Computed values

rev-vdW-DF2 gives a neutral carbon vacancy in rhombohedral graphite (C) in R-3m (32-atom cell) an average outward breathing displacement of the defect's nearest neighbours of 0.028 angstrom and a maximum displacement of a host atom from its unrelaxed position of 0.029 angstrom.
PBE predicts that Mg2CdZn3O6 in R3 has a ΔE_f of -1.81 eV per atom.